{"formula": "Al4YN5", "sg": "R-3m", "case": "+2% equibiaxial strain in (10-10), other strain components zero", "xc": "DFT (PBE)", "calculated smallest direct gap [eV]": 1.278}
{"formula": "Pd3P", "sg": "I-4", "xc": "PET-OMat-S (machine-learned potential)", "formation energy [eV per atom]": -0.45}
{"formula": "Zn2Si2S3Te3", "sg": "C2/m", "xc": "DFT (PBE)", "volume [Å³ per atom]": 22.8}
{"formula": "TaBiS2", "sg": "R-3m", "xc": "DFT-LDA", "density of states within about 0.2 eV of the Fermi level [states/eV per atom]": 0.657, "mean Fermi velocity [10⁵ m/s]": 4.288}